Calculated properties

Formula & Symmetry & System & Theory & Remark & Result \\
\hline
Fe8Co2Si & C2/m & (100) surface, 20.6 Å film & GGA-PBEsol & - & surface energy per unit area 3.15 J/m2 \\
scandium silver tin sulfide ScAgSnS₄ & Imma & - & HSE & - & formation enthalpy -1.02 eV per atom \\
tantalum nickel germanide Ta₆NiGe₂ & P6̄2m & - & r²SCAN & - & formation enthalpy -0.32 eV per atom \\
iron tetraboride (FeB₄) & P6₃/mmc & Al replacing B (7-fold site), on 1 of 32 sublattice sites & GGA-PBEsol & doubtful & net spin magnetic moment per cell 3.643 Bohr magnetons; largest single-site spin moment (m_max) 0.959 Bohr magnetons \\
Cd5SSe4 & I-4m2 & (100) surface, 4.3 Å film & HISS & - & computed smallest direct gap 3.120 eV \\
La6NO5 & C2/m & (010) surface, 5.4 Å film & HSEsol & - & DOS within ~0.2 eV of E_F 0.658 states/eV per atom \\
intermetallic FeCo₃Pd₂(112̄0) slab & P3m1 & thickness t = 6.5 Å & GGA-PBEsol & - & magnetization M 1.51 μB/atom \\
zinc indium manganese oxide ZnIn₂MnO₆ & R3 & - & DFT-LDA & - & largest single-site spin moment (m_max) 2.914 Bohr magnetons \\
Hf2Ta2CN3 & P-3m1 & - & r2SCAN+SOC & - & DOS within ~0.4 eV of E_F 0.292 states/eV per atom \\
tantalum molybdenum selenide TaMo₂Se₆ & Cm & two-dimensional crystal, 1-layer slab & vdW-DF2 & - & DOS within ~0.2 eV of E_F 0.490 states/eV per atom \\
Al₂InP₂Sb(112̄0) slab & P3m1 & thickness t = 8.1 Å & HSE & doubtful: it includes the strain energy of another functional's geometry & surface energy per unit area 0.46 J/m2 \\
CrCo5Al4 & P4/mmm & (110) surface, 8.0 Å film & GGA-PBEsol & - & magnetization M 0.16 μB/atom \\